MACE-MPA-0 (machine-learned potential) predicts that zircon-type ScVO4 (I41/amd) has an elastic tensor component C$_{11}$ of 225.4 GPa, an elastic tensor component C$_{12}$ of 95.81 GPa, an elastic tensor component C$_{13}$ of 105.0 GPa, an elastic tensor component C$_{33}$ of 277.4 GPa and an elastic tensor component C$_{44}$ of -10.10 GPa.
SevenNet-l3i5 (machine-learned potential) predicts that PdTl$_2$F$_6$ (P$\bar{3}$m1, #164) has an elastic tensor component C$_{11}$ of 44.70 GPa, an elastic tensor component C$_{12}$ of 20.80 GPa, an elastic tensor component C$_{13}$ of 12.33 GPa, an elastic tensor component C$_{33}$ of 21.19 GPa and an elastic tensor component C$_{44}$ of -1.34 GPa.
DFT-PBEsol gives BiSbO$_4$ (I4$_1$/a, #88) (remark: doubtful: the cell is unstable against strain in DFT) an elastic tensor component C$_{11}$ of 192.2 GPa, an elastic tensor component C$_{12}$ of 151.3 GPa, an elastic tensor component C$_{13}$ of 79.24 GPa, an elastic tensor component C$_{33}$ of 166.1 GPa and an elastic tensor component C$_{44}$ of 22.77 GPa.
DFT-PBEsol gives scheelite LuNbO$_4$ (remark: doubtful: the cell is unstable against strain in DFT) an elastic tensor component C$_{11}$ of 281.9 GPa, an elastic tensor component C$_{12}$ of 130.9 GPa, an elastic tensor component C$_{13}$ of 73.05 GPa, an elastic tensor component C$_{33}$ of 229.6 GPa and an elastic tensor component C$_{44}$ of 32.98 GPa.
DFT-PBEsol gives RbLiCl$_2$ (P4/nmm, #129) (remark: doubtful: the cell is unstable against strain in DFT) an elastic tensor component C$_{11}$ of 26.82 GPa, an elastic tensor component C$_{12}$ of 34.28 GPa, an elastic tensor component C$_{13}$ of 5.86 GPa, an elastic tensor component C$_{33}$ of 39.40 GPa and an elastic tensor component C$_{44}$ of 6.27 GPa.
DFT-r2SCAN gives LiFe$_3$C (Pm$\bar{3}$m, #221) (remark: doubtful) an elastic tensor component C$_{11}$ of 51.36 GPa, an elastic tensor component C$_{12}$ of 179.9 GPa and an elastic tensor component C$_{44}$ of -79.16 GPa.
MACE-MPA-0 (machine-learned potential) predicts that Rb$_2$KNb$_3$O$_9$ (P3m1, #156) has an elastic tensor component C$_{11}$ of 169.4 GPa, an elastic tensor component C$_{12}$ of 59.38 GPa, an elastic tensor component C$_{13}$ of 33.50 GPa, an elastic tensor component C$_{33}$ of 184.2 GPa and an elastic tensor component C$_{44}$ of 21.38 GPa.
DFT-r2SCAN gives SrLaBiZrO$_6$ (R3, #146) an elastic tensor component C$_{11}$ of 187.5 GPa, an elastic tensor component C$_{12}$ of 108.3 GPa, an elastic tensor component C$_{13}$ of 47.31 GPa, an elastic tensor component C$_{33}$ of 88.75 GPa, an elastic tensor component C$_{44}$ of 34.75 GPa and a ΔE$_{mix}$ vs. R3 SrBi$_2$ZrO$_6$ and R3 SrLa$_2$ZrO$_6$ of -9.548 meV atom⁻¹.
SevenNet-l3i5 (machine-learned potential) predicts that Pd$_3$ZnIn$_2$ (P4/mmm, #123) (remark: doubtful: it relaxed to a cell whose proportions differ from the given one's by over 8%) has an elastic tensor component C$_{11}$ of 120.8 GPa, an elastic tensor component C$_{12}$ of 120.9 GPa, an elastic tensor component C$_{13}$ of 117.9 GPa, an elastic tensor component C$_{33}$ of 134.8 GPa and an elastic tensor component C$_{44}$ of 25.86 GPa.
DFT-PBEsol predicts that Ti$_3$Pd$_4$ (I4/mmm, #139) (remark: doubtful: the cell is unstable against strain in DFT) has an elastic tensor component C$_{11}$ of 172.0 GPa, an elastic tensor component C$_{12}$ of 187.7 GPa, an elastic tensor component C$_{13}$ of 142.5 GPa, an elastic tensor component C$_{33}$ of 235.7 GPa and an elastic tensor component C$_{44}$ of 81.57 GPa.
DFT-PBEsol gives Sc$_2$PdCu$_2$ (P4/mbm, #127) (remark: doubtful: the cell is unstable against strain in DFT) an elastic tensor component C$_{11}$ of -209.1 GPa, an elastic tensor component C$_{12}$ of 468.2 GPa, an elastic tensor component C$_{13}$ of 95.76 GPa, an elastic tensor component C$_{33}$ of 115.9 GPa and an elastic tensor component C$_{44}$ of 37.94 GPa.
DFT-PBEsol gives Ca$_2$Pd$_3$ (P4/mbm, #127) (remark: doubtful: the cell is unstable against strain in DFT) an elastic tensor component C$_{11}$ of 73.48 GPa, an elastic tensor component C$_{12}$ of 126.7 GPa, an elastic tensor component C$_{13}$ of 53.86 GPa, an elastic tensor component C$_{33}$ of 110.3 GPa and an elastic tensor component C$_{44}$ of 28.97 GPa.
SevenNet-l3i5 (machine-learned potential) gives Pd$_2$SnPbF$_{12}$ (R$\bar{3}$m, #166) an elastic tensor component C$_{11}$ of 47.61 GPa, an elastic tensor component C$_{12}$ of 58.30 GPa, an elastic tensor component C$_{13}$ of 40.31 GPa, an elastic tensor component C$_{33}$ of 108.9 GPa, an elastic tensor component C$_{44}$ of 12.14 GPa and a highest zone-center phonon frequency of the computed cell of 557.2 cm-1.
DFT-PBEsol gives V$_5$Al$_3$ (I4/mmm, #139) (remark: doubtful: the cell is unstable against strain in DFT) an elastic tensor component C$_{11}$ of 167.2 GPa, an elastic tensor component C$_{12}$ of 201.5 GPa, an elastic tensor component C$_{13}$ of 115.6 GPa, an elastic tensor component C$_{33}$ of 276.4 GPa and an elastic tensor component C$_{44}$ of 98.36 GPa.
DFT-r2SCAN gives SiC$_2$N$_4$ (Pn$\bar{3}$m, #224) an elastic tensor component C$_{11}$ of 110.1 GPa, an elastic tensor component C$_{12}$ of 112.9 GPa and an elastic tensor component C$_{44}$ of -3.57 GPa.
PET-OMAD-S (machine-learned potential) predicts that BaIn$_3$Bi (I4mm, #107) has an elastic tensor component C$_{11}$ of 19.04 GPa, an elastic tensor component C$_{12}$ of 39.98 GPa, an elastic tensor component C$_{13}$ of 32.13 GPa, an elastic tensor component C$_{33}$ of 39.50 GPa and an elastic tensor component C$_{44}$ of -2.63 GPa.
SevenNet-l3i5 (machine-learned potential) predicts that Rh2ZnGe (P4/mmm) has an elastic tensor component C$_{11}$ of 148.9 GPa, an elastic tensor component C$_{12}$ of 180.2 GPa, an elastic tensor component C$_{13}$ of 165.2 GPa, an elastic tensor component C$_{33}$ of 249.4 GPa and an elastic tensor component C$_{44}$ of -0.69 GPa.
PET-OMat-S (machine-learned potential) predicts that CoIn8 (P-62m) has an elastic tensor component C$_{11}$ of 34.19 GPa, an elastic tensor component C$_{12}$ of 35.67 GPa, an elastic tensor component C$_{13}$ of 27.63 GPa, an elastic tensor component C$_{33}$ of 47.42 GPa and an elastic tensor component C$_{44}$ of 10.53 GPa.
PET-MAD-S 1.6 (machine-learned potential) gives GeScGaTe$_4$ (I$\bar{4}$, #82) an elastic tensor component C$_{11}$ of 33.59 GPa, an elastic tensor component C$_{12}$ of 19.07 GPa, an elastic tensor component C$_{13}$ of 19.45 GPa, an elastic tensor component C$_{33}$ of 26.49 GPa, an elastic tensor component C$_{44}$ of 7.43 GPa and a highest zone-center phonon frequency of the computed cell of 237.3 cm-1.
MACE-MPA-0 (machine-learned potential) gives Ti4PdS8 (I-4m2) an elastic tensor component C$_{11}$ of 92.80 GPa, an elastic tensor component C$_{12}$ of 39.56 GPa, an elastic tensor component C$_{13}$ of 76.05 GPa, an elastic tensor component C$_{33}$ of 53.64 GPa and an elastic tensor component C$_{44}$ of 27.19 GPa.
PET-OMat-S (machine-learned potential) gives SrPt$_2$GaGe (P4/nmm, #129) an elastic tensor component C$_{11}$ of 128.2 GPa, an elastic tensor component C$_{12}$ of 55.46 GPa, an elastic tensor component C$_{13}$ of 89.89 GPa, an elastic tensor component C$_{33}$ of 133.3 GPa and an elastic tensor component C$_{44}$ of 35.79 GPa.
PET-OMat-S (machine-learned potential) predicts that AgZnGa (P3m1, #156) has an elastic tensor component C$_{11}$ of 77.09 GPa, an elastic tensor component C$_{12}$ of 86.61 GPa, an elastic tensor component C$_{13}$ of 59.81 GPa, an elastic tensor component C$_{33}$ of 109.3 GPa and an elastic tensor component C$_{44}$ of 13.92 GPa.
MACE-MPA-0 (machine-learned potential) predicts that Ba$_3$O$_2$ (I4$_1$md, #109) has an elastic tensor component C$_{11}$ of 30.16 GPa, an elastic tensor component C$_{12}$ of 5.01 GPa, an elastic tensor component C$_{13}$ of 10.17 GPa, an elastic tensor component C$_{33}$ of 30.67 GPa and an elastic tensor component C$_{44}$ of 3.68 GPa.
DFT-PBEsol gives KTl$_2$TaSe$_4$ (I$\bar{4}$2m, #121) an elastic tensor component C$_{11}$ of 52.88 GPa, an elastic tensor component C$_{12}$ of 9.58 GPa, an elastic tensor component C$_{13}$ of 8.98 GPa and an elastic tensor component C$_{33}$ of 32.86 GPa.
DFT-PBEsol gives CaRuC (P4/nmm, #129) (remark: doubtful) an elastic tensor component C$_{11}$ of 168.8 GPa, an elastic tensor component C$_{12}$ of 61.73 GPa and a polycrystalline Poisson's ratio ν (Hill average) of 0.223.
MACE-MPA-0 (machine-learned potential) gives Ti$_2$TaZn (P4/mmm, #123) an elastic tensor component C$_{11}$ of 122.9 GPa, an elastic tensor component C$_{12}$ of 123.2 GPa, an elastic tensor component C$_{13}$ of 101.9 GPa, an elastic tensor component C$_{33}$ of 163.2 GPa and an elastic tensor component C$_{44}$ of 80.84 GPa.
MACE-MPA-0 (machine-learned potential) predicts that Cs$_2$Rb$_2$OBr$_2$ (I4/mmm, #139) has an elastic tensor component C$_{11}$ of 21.48 GPa, an elastic tensor component C$_{12}$ of 4.57 GPa, an elastic tensor component C$_{13}$ of 3.22 GPa, an elastic tensor component C$_{33}$ of 12.88 GPa, an elastic tensor component C$_{44}$ of -0.16 GPa and a highest zone-center phonon frequency of the computed cell of 224.5 cm-1.
DFT-HSE06 gives PbZrO3 (R3c) (remark: doubtful: two programs disagree under PBEsol) an elastic tensor component C$_{11}$ of 190.3 GPa, an elastic tensor component C$_{12}$ of 51.65 GPa, an elastic tensor component C$_{33}$ of 129.1 GPa, a polycrystalline Poisson's ratio ν (Hill average) of 0.182 and a polycrystalline P-wave velocity of 4.446 km s⁻¹.
PET-OMat-S (machine-learned potential) predicts that Tl2TaCl6 (P-3m1) has an elastic tensor component C$_{11}$ of 18.26 GPa, an elastic tensor component C$_{12}$ of 6.93 GPa, an elastic tensor component C$_{13}$ of -0.67 GPa, an elastic tensor component C$_{33}$ of 4.62 GPa, an elastic tensor component C$_{44}$ of -0.33 GPa and a highest zone-center phonon frequency of the computed cell of 324.2 cm-1.
MACE-MPA-0 (machine-learned potential) predicts that TiPt$_2$Cu (P4/mmm, #123) has an elastic tensor component C$_{11}$ of 208.4 GPa, an elastic tensor component C$_{12}$ of 228.2 GPa, an elastic tensor component C$_{13}$ of 158.5 GPa, an elastic tensor component C$_{33}$ of 357.7 GPa and an elastic tensor component C$_{44}$ of 82.48 GPa.
EAM (force field) predicts that Mg$_2$NiCu (Fm$\bar{3}$m, #225) has an elastic tensor component C$_{11}$ of 74.61 GPa, an elastic tensor component C$_{12}$ of 82.80 GPa and an elastic tensor component C$_{44}$ of 50.45 GPa.
MEAM (force field) gives VNi (P4/mmm, #123) an elastic tensor component C$_{11}$ of 291.5 GPa, an elastic tensor component C$_{12}$ of 120.7 GPa, an elastic tensor component C$_{13}$ of 151.2 GPa, an elastic tensor component C$_{33}$ of 439.4 GPa and an elastic tensor component C$_{44}$ of 113.7 GPa.